First-principles data

r²SCAN gives titanium aluminide (TiAl) (P4/mmm, tetragonal) (L10 structure, in shear on (111) along [11-2], other stresses relaxed) (remark: run without spin, though a magnetic state lies lower at the highest stress) a bond length d of the most stretched Ti–Ti pair at a shear strain of 0% of 2.811 Å, a bond length d of the most stretched Ti–Ti pair at a shear strain of 1.4% of 2.829 Å, a bond length d of the most stretched Ti–Ti pair at a shear strain of 3.5% of 2.856 Å, a bond length d of the most stretched Ti–Ti pair at a shear strain of 7% of 2.901 Å and a bond length d of the most stretched Ti–Ti pair at a shear strain of 10.5% of 2.948 Å.